{"formula": "NiNb2Si2", "sg": "Immm", "case": "neutral nickel antisite on the niobium site (Ni_Nb), 35-atom cell, from the pure elements", "xc": "r²SCAN+rVV10", "formation energy [eV]": 2.57}
{"formula": "Ni3RuLa2As4", "sg": "C222", "case": "substitutional phosphorus on the arsenic site (P_As) (site 2 of 3), 1 in 12", "xc": "SevenNet-0 (machine-learned potential)", "substitution energy [eV]": -0.42}
{"formula": "pyrite-type stannic oxide", "case": "substitutional lutetium on the tin site (Lu_Sn), 1 in 8", "xc": "r2SCAN", "lattice constant a [Å]": 5.142, "mean distance from the doped site to its 6 nearest neighbours [Å]": 2.211, "change in volume per atom [%]": 2.408}
{"formula": "ZnSr2Ba2", "case": "(001)-oriented slab, about 13 Å thick (on the ordered crystal's own axes), with La for the outermost Sr", "xc": "HSE12s", "density of states within about 0.2 eV of the Fermi level [states/eV per atom]": 1.737}
{"formula": "Mg2LaY2", "sg": "Cmcm", "xc": "HSE06", "computed band gap [eV]": 0.00}
{"formula": "YIn7", "sg": "Fm-3m", "xc": "r²SCAN+D3(BJ)", "density of states within about 0.4 eV of the Fermi level [states/eV per atom]": 0.460}
{"formula": "Al3MnZr3Si2", "sg": "P-62m", "xc": "r²SCAN+rVV10", "density of states within about 0.4 eV of the Fermi level [states/eV per atom]": 0.479}
{"formula": "(10-10) β-niobium subcarbide surface", "sg": "P-31m", "case": "10.9 Å film", "xc": "PBEsol", "surface energy [J/m2]": 3.29}
{"formula": "Fe2P2O7", "sg": "P21/c", "case": "(010) surface, 9.8 Å film", "xc": "PBEsol", "surface energy [J/m2]": 0.56}
{"formula": "Mg2Hf2SbAs", "sg": "Cmcm", "xc": "PBEsol", "longitudinal speed of sound in a polycrystal [km/s]": 4.131, "transverse speed of sound in a polycrystal [km/s]": 2.276, "elastic Debye temperature [K]": 273.2}
{"formula": "hexagonal tantalum heminitride", "sg": "P-31m", "case": "neutral hydrogen at an interstitial site (H_i), 27-atom cell", "xc": "r2SCAN", "largest shift of a host atom [Å]": 0.023}
{"formula": "Sn4Se4S", "sg": "Cm", "xc": "PBEsol+D3(BJ)", "remark": "doubtful: it includes the strain energy of another functional's geometry", "formation energy [eV/atom]": -0.42}
{"formula": "W6V5Ta", "case": "(001)-oriented slab, about 13 Å thick ({110} on the underlying cubic axes), with Hf for the outermost V", "xc": "PBEsol", "mean distance to the nearest neighbour [Å]": 2.644, "height between the outermost atoms [Å]": 11.35, "distance from a replaced site to the nearest atom of the rest of the film [Å]": 2.656}
{"formula": "Ni2Co2Ru", "sg": "C2/m", "xc": "PBEsol", "longitudinal speed of sound in a polycrystal [km/s]": 6.316, "transverse speed of sound in a polycrystal [km/s]": 3.437, "elastic Debye temperature [K]": 512.9}
{"formula": "L12 zirconium trialuminide", "case": "substitutional tantalum on the zirconium site (Ta_Zr), 1 in 8", "xc": "LDA", "density of states within about 0.4 eV of the Fermi level [states/eV per atom]": 0.442}
{"formula": "ordered Y2AgIn0.5Ga0.5", "sg": "R-3m", "xc": "PBEsol", "formation energy [eV/atom]": -0.48}